DFT results

a mean-field microkinetic model on r²SCAN+rVV10//rev-vdW-DF2 (worse than guessing on published processes) predicts that thermal ALD of Ni2Si on Ni-terminated δ-Ni2Si(100) (axes b < a < c) from Ni(tmeda)Cl2, then SiH2I2 (doses: 10 Pa for 2 s then 100 Pa for 10 s, with 5 s purges, tmeda: tetramethylethylenediamine) (remark: this model missed its lab check; growth from the precursor alone may be false; the model has no sink for the precursor's carbon, so any that stays limits growth; some by-products' volatility is assumed; the precursor may be bound too weakly, as this method favours another spin; saturation is unsure, as dense layers rebuild the surface; self-limited growth, off the film's composition; the amount may depend on the film's assumed reach) has a net Ni GPC at 100 °C of 17 atoms/nm², a net Si GPC at 100 °C of 34 atoms/nm², a net Ni GPC at 200 °C of 24 atoms/nm², a net Si GPC at 200 °C of 47 atoms/nm², a net Ni GPC at 300 °C of 28 atoms/nm² and a net Si GPC at 300 °C of 57 atoms/nm². a mean-field microkinetic model on rev-vdW-DF2 (worse than guessing on published processes) gives thermal ALD of NiSi2 on Si-terminated NiSi2(111) from Ni(CH2CHCH2)Cp, then SiHCl3, then H2 (doses: 10 Pa for 2 s then 100 Pa for 10 s then 100 Pa for 10 s, with 5 s purges) (remark: this model missed its lab check; growth from the precursor alone may be false; the model has no sink for the precursor's carbon, so any that stays limits growth; saturation is unsure, as dense layers rebuild the surface; self-limited growth, off the film's composition, with solid C favoured; not yet steady) a net Ni GPC at 300 °C of 0.28 atoms/nm² and a net Si GPC at 300 °C of 0.13 atoms/nm². a mean-field microkinetic model on rev-vdW-DF2 (worse than guessing on published processes) gives thermal ALD of NiSi on Ni/Si-terminated NiSi(111) from Ni(CH2CHCH2)2, then SiCl4, then H2 (doses: 10 Pa for 2 s then 100 Pa for 10 s then 100 Pa for 10 s, with 5 s purges) (remark: this model missed its lab check; growth from the precursor alone may be false; the model has no sink for the precursor's carbon, so any that stays limits growth; self-limited growth, off the film's composition, with solid C favoured) a net Ni GPC at 300 °C of 1.1 atoms/nm² and a net Si GPC at 300 °C of 0.00 atoms/nm².